First-principles data

r2SCAN predicts that a Zn atom (bonded to 4 O; 2.52 Å from the defect) at interstitial H (charge +1; as a hydroxyl; nearest metals Zn at 2.5 Å, Zn at 2.5 Å, In at 2.8 Å, In at 2.8 Å and Ga at 2.9 Å) in a-InGaZnO4 at a low density of 5.24 g/cm³ (remark: such values missed their lab check; a learned potential made the glass; includes a lasting rearrangement of the glass) has a quadrupole coupling C_Q of ⁶⁷Zn of 28.5 MHz and a field-gradient asymmetry η of 0.42.